Simulation summary

crystal & space group & method & shear elastic modulus [GPa] & elastic modulus [GPa] \\
\hline
RhRu3 & P6_3/mmc & DFT-r2SCAN & 179 & 455 \\